Calculated properties

When the V(O)–As(Si) pair in α-quartz silica (charge 0, spin 1/2, about C1 symmetry, nucleus: O with 1 Si at 1.60 Å and 1 As at 1.78 Å, 4.56 Å from the atom with the most spin) is calculated with HSE, the Fermi contact hyperfine coupling a_iso of ¹⁷O is -95.3 MHz, the ¹⁷O anisotropic hfi parameter (A∥ − a)/2 is -11.9 MHz, the eQV_zz/h at the ¹⁷O nucleus is -6.68 MHz, the nuclear quadrupole coupling asymmetry η is 0.33, the atomic spin population (Voronoi partitioning) is 0.074 electrons and the net s-electron spin within the atom's projector augmented-wave sphere is 0.011 electrons.